1. intermetallic Ta4Ni (space group No. 87): HISS volume 16.7 Å³ per atom
2. In3Al3N2As4 (space group P3m1): MACE-MPA-0 (machine-learned potential) volume 21.6 Å³ per atom
3. scandium tantalum oxide ScTaO4 (space group No. 30): hybrid DFT (HSE06) volume 11.7 Å³ per atom
4. chromium cobalt germanide Cr2CoGe (space group No. 123): MACE-MPA-0 (machine-learned potential) volume 12.0 Å³ per atom